Relaxed structures from a DFT study of Mo(CH3NCH2)(N(CH3)2) adsorbed on Si-terminated Mo3Si(110) precovered with 14.8 Si per nm²

They can include metastable forms and reference structures, such as a clean host or a free molecule. Learned potentials proposed many of the starting structures, and made any amorphous part.

A slab (C4H11Mo49N2Si44), relaxed in rev-vdW-DF2 with the first 32 atoms held:
110
Lattice="11.9807 0 0 -3.9936 11.2955 0 0 0 25" pbc="T T F"
Si 5.99 0 6
Si 9.984 1.412 6
Si 1.997 2.824 6
Si 5.99 4.236 6
Si -1.997 5.648 6
Si 1.997 7.06 6
Si 5.99 8.472 6
Si -1.997 9.884 6
Mo 0.499 0.706 6.865
Mo 3.494 0.706 6.865
Mo -0.499 3.53 6.865
Mo 8.486 3.53 6.865
Mo 4.493 6.354 6.865
Mo 7.488 6.354 6.865
Mo 0.499 9.178 6.865
Mo 3.494 9.178 6.865
Mo 7.987 0.706 7.729
Mo 5.99 2.118 7.729
Mo 3.994 3.53 7.729
Mo 1.997 4.942 7.729
Mo 0 6.354 7.729
Mo -1.997 7.766 7.729
Mo 7.987 9.178 7.729
Mo 5.99 10.589 7.729
Mo 1.498 2.118 8.594
Mo 10.483 2.118 8.594
Mo 6.489 4.942 8.594
Mo 9.485 4.942 8.594
Mo 2.496 7.766 8.594
Mo 5.491 7.766 8.594
Mo -1.498 10.589 8.594
Mo 1.498 10.589 8.594
Si 3.988 1.384 9.432
Si -0.019 4.239 9.438
Si 3.994 5.655 9.432
Si 3.997 9.87 9.441
Si 7.993 2.82 9.472
Si 7.978 7.05 9.472
Si -0.019 8.49 9.459
Si -3.987 11.291 9.457
Mo 6.512 0.75 10.338
Mo 9.447 0.65 10.297
Mo 5.476 3.484 10.292
Mo 2.514 3.588 10.309
Mo 1.45 6.321 10.314
Mo -1.479 6.418 10.315
Mo -2.527 9.111 10.337
Mo 6.543 9.231 10.309
Mo 1.999 0.718 11.101
Mo 0.012 2.123 11.131
Mo 1.988 9.146 11.073
Mo 9.964 3.508 11.187
Mo 7.97 4.92 11.177
Mo 5.982 6.346 11.16
Mo 3.974 7.754 11.154
Mo 0.016 10.574 11.262
Mo 4.38 2.039 12.054
Mo 0.367 4.836 12.11
Mo 3.624 5.084 12.099
Mo 4.414 10.46 12.139
Mo 8.378 7.651 12.233
Mo 7.617 10.707 12.222
Mo 7.509 2.154 12.312
Mo -0.418 7.882 12.282
Si 9.952 1.274 12.66
Si 5.931 4.099 12.736
Si -1.993 5.738 12.713
Si 6.005 8.597 12.671
Si -2.047 9.813 12.725
Si 2.118 3.067 12.766
Si 1.912 6.874 12.782
Si 2.094 11.286 12.758
Si 0.685 1.387 13.542
Si 3.187 0.481 13.574
Si 3.063 8.859 13.554
Si -0.991 3.286 13.688
Si 7.276 5.886 13.718
Si 4.987 6.641 13.686
Si 0.797 9.514 13.733
Si 8.651 3.88 13.783
Si 4.106 3.703 14.296
Si -0.24 6.198 14.309
Si 8.431 0.454 14.438
Si 5.54 1.731 14.354
Si 7.673 9.201 14.415
Si -1.727 8.206 14.522
Si 10.868 0.143 14.717
Si 0.955 4.165 14.769
Si 3.029 5.848 14.76
Si 5.003 9.394 14.826
Mo -2.63 10.921 15.063
Si 8.312 7.194 15.347
Si 7.549 2.415 15.362
C 0.383 9.535 15.612
N -1.05 9.308 15.834
H 0.97 8.693 16.04
H 0.736 10.47 16.08
H 3.62 0.891 16.643
N 1.539 0.55 16.828
C -1.322 8.915 17.231
C 2.779 1.143 17.302
H 2.693 2.249 17.319
H -2.401 8.766 17.384
H 11.504 0.372 17.456
H -0.794 7.975 17.475
C 0.45 0.886 17.735
H 0.266 1.979 17.733
H -0.979 9.707 17.912
H 3.017 0.816 18.334
H 0.708 0.594 18.773

A slab (C4H11Mo49N2Si44), relaxed in rev-vdW-DF2 with the first 32 atoms held:
110
Lattice="11.9807 0 0 -3.9936 11.2955 0 0 0 25" pbc="T T F"
Si 5.99 0 6
Si 9.984 1.412 6
Si 1.997 2.824 6
Si 5.99 4.236 6
Si -1.997 5.648 6
Si 1.997 7.06 6
Si 5.99 8.472 6
Si -1.997 9.884 6
Mo 0.499 0.706 6.865
Mo 3.494 0.706 6.865
Mo -0.499 3.53 6.865
Mo 8.486 3.53 6.865
Mo 4.493 6.354 6.865
Mo 7.488 6.354 6.865
Mo 0.499 9.178 6.865
Mo 3.494 9.178 6.865
Mo 7.987 0.706 7.729
Mo 5.99 2.118 7.729
Mo 3.994 3.53 7.729
Mo 1.997 4.942 7.729
Mo 0 6.354 7.729
Mo -1.997 7.766 7.729
Mo 7.987 9.178 7.729
Mo 5.99 10.589 7.729
Mo 1.498 2.118 8.594
Mo 10.483 2.118 8.594
Mo 6.489 4.942 8.594
Mo 9.485 4.942 8.594
Mo 2.496 7.766 8.594
Mo 5.491 7.766 8.594
Mo -1.498 10.589 8.594
Mo 1.498 10.589 8.594
Si 11.977 0 9.399
Si 4.006 1.404 9.447
Si 0.025 8.481 9.443
Si 7.971 2.83 9.472
Si -0.003 4.237 9.45
Si 4.007 5.67 9.473
Si 7.987 7.053 9.464
Si 3.985 9.871 9.463
Mo 9.424 0.66 10.264
Mo 5.455 3.478 10.329
Mo 2.526 3.583 10.315
Mo 1.475 6.291 10.336
Mo -1.469 6.392 10.306
Mo -2.505 9.093 10.306
Mo 6.549 9.221 10.285
Mo 6.507 0.77 10.356
Mo 1.99 0.707 11.038
Mo 0.027 2.117 11.099
Mo 9.975 3.517 11.148
Mo 8.002 4.949 11.181
Mo 6.027 6.377 11.157
Mo 4.006 7.799 11.225
Mo 2.008 9.197 11.172
Mo -0.008 10.592 11.229
Mo 3.583 5.056 12.149
Mo -0.347 7.81 12.118
Mo 7.623 10.736 12.058
Mo 4.323 1.991 12.194
Mo 0.406 4.746 12.21
Mo 4.428 10.552 12.187
Mo 7.567 2.241 12.287
Mo 8.423 7.754 12.344
Si 10.001 1.318 12.568
Si 1.995 2.804 12.716
Si 5.903 4.115 12.735
Si -1.968 5.793 12.747
Si 6.027 8.688 12.689
Si -2.077 9.826 12.661
Si 6.09 0.112 12.794
Si 1.935 6.868 12.788
Si -1.205 3.479 13.578
Si 4.916 6.692 13.599
Si 3.266 8.816 13.697
Si 0.92 9.341 13.703
Si -0.532 11.238 13.738
Si 0.751 0.817 13.831
Si 8.406 4.056 13.837
Si 7.209 6.092 13.815
Si -1.616 8.179 14.342
Si 4.076 3.807 14.397
Si -0.059 6.278 14.365
Si 7.486 9.628 14.394
Si 8.723 0.75 14.557
Si 5.254 1.576 14.577
Si 1.385 4.153 14.628
Si 3.021 5.954 14.837
Si 5.064 9.734 14.927
Si 10.933 1.697 15.11
Mo 2.741 1.802 15.076
Si 7.331 2.467 15.273
Si 8.329 7.637 15.331
N 0.973 3.259 16.182
C -0.397 2.816 16.547
H -1.064 3.688 16.686
N 2.891 0.85 16.844
H 0.794 0.579 17.001
H 4.997 0.788 17.105
H 2.642 4.196 17.126
H 0.172 10.508 17.293
C 1.619 3.875 17.367
C 1.72 0.303 17.517
C 4.087 0.304 17.475
H -0.353 2.279 17.508
H -2.225 10.491 17.524
H 1.042 4.75 17.714
H 1.671 3.132 18.177
H 4.041 0.452 18.571
H 1.665 0.635 18.573

A slab (C4H11Mo49N2Si44), relaxed in rev-vdW-DF2 with the first 32 atoms held:
110
Lattice="11.9807 0 0 -3.9936 11.2955 0 0 0 25" pbc="T T F"
Si 5.99 0 6
Si 9.984 1.412 6
Si 1.997 2.824 6
Si 5.99 4.236 6
Si -1.997 5.648 6
Si 1.997 7.06 6
Si 5.99 8.472 6
Si -1.997 9.884 6
Mo 0.499 0.706 6.865
Mo 3.494 0.706 6.865
Mo -0.499 3.53 6.865
Mo 8.486 3.53 6.865
Mo 4.493 6.354 6.865
Mo 7.488 6.354 6.865
Mo 0.499 9.178 6.865
Mo 3.494 9.178 6.865
Mo 7.987 0.706 7.729
Mo 5.99 2.118 7.729
Mo 3.994 3.53 7.729
Mo 1.997 4.942 7.729
Mo 0 6.354 7.729
Mo -1.997 7.766 7.729
Mo 7.987 9.178 7.729
Mo 5.99 10.589 7.729
Mo 1.498 2.118 8.594
Mo 10.483 2.118 8.594
Mo 6.489 4.942 8.594
Mo 9.485 4.942 8.594
Mo 2.496 7.766 8.594
Mo 5.491 7.766 8.594
Mo -1.498 10.589 8.594
Mo 1.498 10.589 8.594
Si 0.003 4.22 9.446
Si 3.994 5.632 9.434
Si -0.014 8.474 9.445
Si 3.989 9.892 9.44
Si 11.971 0.02 9.46
Si 3.994 1.404 9.461
Si 7.998 2.821 9.468
Si 7.969 7.049 9.452
Mo 9.41 0.654 10.329
Mo 6.527 0.78 10.323
Mo 5.465 3.447 10.309
Mo 2.546 3.566 10.334
Mo 1.457 6.318 10.318
Mo -1.468 6.403 10.314
Mo -2.526 9.15 10.28
Mo 6.524 9.241 10.291
Mo 2.008 0.704 11.12
Mo 7.997 4.916 11.129
Mo 3.956 7.759 11.09
Mo 1.978 9.159 11.087
Mo 0.01 2.103 11.208
Mo 9.989 3.514 11.162
Mo 5.951 6.346 11.162
Mo 0.002 10.595 11.183
Mo 0.403 4.828 12.093
Mo 3.594 5.138 12.149
Mo 8.462 7.684 12.102
Mo -0.392 7.884 12.19
Mo 4.355 10.381 12.195
Mo 7.579 10.684 12.191
Mo 4.358 2.067 12.255
Mo 7.552 2.149 12.424
Si 6.046 8.529 12.638
Si 5.998 0.089 12.691
Si 9.903 1.216 12.716
Si 5.965 4.13 12.659
Si -1.927 5.774 12.738
Si -2.096 9.743 12.739
Si 2.05 3.022 12.793
Si 1.959 6.964 12.773
Si 7.421 6.027 13.443
Si 0.924 1 13.615
Si -0.898 3.168 13.638
Si 3.182 0.337 13.714
Si 8.804 3.897 13.72
Si 2.788 9.058 13.685
Si 0.481 9.641 13.819
Si 5.08 6.493 13.907
Si -0.072 6.167 14.28
Si 4.386 3.794 14.42
Si 8.446 0.234 14.458
Si 7.414 9.466 14.501
Si 0.946 4.072 14.81
Si 3 5.71 14.779
Si 8.899 7.712 14.816
Si 4.96 8.932 14.759
Si 10.96 0.493 14.867
Si 6.728 1.754 14.941
Mo 6.775 4.472 15.121
Si 4.372 1.619 15.238
Si -0.766 8.183 15.175
H 9.421 2.613 16.014
H 9.349 5.816 16.336
N 7.337 2.742 16.417
C 8.51 6.535 16.384
N 7.249 5.849 16.501
C 8.733 2.627 16.869
H 6.084 7.516 17.115
H 5.411 2.914 17.325
H 8.692 7.196 17.255
H 5.345 5.92 17.399
C 6.299 6.468 17.408
H 8.876 1.699 17.451
H 8.99 3.494 17.502
C 6.461 2.751 17.607
H 6.529 1.789 18.146
H 6.777 3.563 18.282
H 6.69 6.483 18.444

A slab (C4H11Mo49N2Si44), relaxed in rev-vdW-DF2 with the first 32 atoms held:
110
Lattice="11.9807 0 0 -3.9936 11.2955 0 0 0 25" pbc="T T F"
Si 5.99 0 6
Si 9.984 1.412 6
Si 1.997 2.824 6
Si 5.99 4.236 6
Si -1.997 5.648 6
Si 1.997 7.06 6
Si 5.99 8.472 6
Si -1.997 9.884 6
Mo 0.499 0.706 6.865
Mo 3.494 0.706 6.865
Mo -0.499 3.53 6.865
Mo 8.486 3.53 6.865
Mo 4.493 6.354 6.865
Mo 7.488 6.354 6.865
Mo 0.499 9.178 6.865
Mo 3.494 9.178 6.865
Mo 7.987 0.706 7.729
Mo 5.99 2.118 7.729
Mo 3.994 3.53 7.729
Mo 1.997 4.942 7.729
Mo 0 6.354 7.729
Mo -1.997 7.766 7.729
Mo 7.987 9.178 7.729
Mo 5.99 10.589 7.729
Mo 1.498 2.118 8.594
Mo 10.483 2.118 8.594
Mo 6.489 4.942 8.594
Mo 9.485 4.942 8.594
Mo 2.496 7.766 8.594
Mo 5.491 7.766 8.594
Mo -1.498 10.589 8.594
Mo 1.498 10.589 8.594
Si 0.005 0 9.445
Si 3.987 1.395 9.433
Si 7.979 2.821 9.449
Si -0.016 4.236 9.442
Si 3.99 5.659 9.443
Si 3.992 9.871 9.444
Si 8 7.057 9.459
Si -0.005 8.486 9.47
Mo 9.428 0.657 10.3
Mo 6.526 0.769 10.33
Mo 5.465 3.477 10.299
Mo 2.514 3.599 10.292
Mo 1.431 6.323 10.309
Mo -1.453 6.431 10.322
Mo -2.511 9.124 10.348
Mo 6.555 9.23 10.295
Mo 1.986 0.689 11.149
Mo -0.004 2.097 11.12
Mo 9.95 3.5 11.125
Mo 7.976 4.929 11.145
Mo 5.996 6.351 11.111
Mo 1.987 9.181 11.111
Mo 3.979 7.762 11.17
Mo -0.013 10.58 11.206
Mo 4.379 2.024 12.07
Mo 0.378 4.77 12.146
Mo 3.61 5.068 12.136
Mo 4.421 10.511 12.124
Mo 8.422 7.641 12.211
Mo 7.576 10.668 12.229
Mo 7.529 2.215 12.332
Mo -0.419 7.87 12.35
Si 10.019 1.301 12.633
Si 6.022 8.582 12.622
Si 6.111 0.089 12.726
Si 2.066 2.958 12.678
Si -1.958 5.723 12.684
Si 1.897 6.844 12.735
Si 5.903 4.139 12.754
Si -2.092 9.74 12.796
Si 3.224 8.723 13.492
Si -1.105 3.348 13.64
Si 5.058 6.58 13.608
Si 3.27 0.386 13.677
Si 0.973 1.001 13.659
Si 0.716 9.736 13.671
Si 8.575 3.969 13.84
Si 7.356 5.981 13.826
Si 5.486 1.836 14.376
Si 3.813 3.615 14.35
Si 0.085 5.905 14.368
Si 8.71 0.717 14.47
Si 7.191 9.351 14.572
Si 3.091 5.932 14.714
Si -1.432 7.7 14.725
Si 0.979 3.568 14.767
Si 11.157 0.349 15.04
Si 4.782 9.725 14.957
Mo 1.472 7.897 15.075
Si 7.51 2.49 15.386
Si 8.306 7.469 15.352
H -0.726 10.328 15.986
H 2.776 10.566 16.146
N -0.461 8.228 16.249
C 3.403 9.728 16.493
N 2.668 8.528 16.602
C -0.75 9.576 16.783
H -0.359 6.252 17.053
H 4.207 7.251 17.303
H -1.75 9.595 17.255
C -0.571 7.279 17.381
H 3.931 10.016 17.42
H 0.007 9.841 17.54
C 3.202 7.616 17.603
H 2.552 6.737 17.716
H -1.589 7.304 17.812
H 0.148 7.569 18.165
H 3.295 8.117 18.583
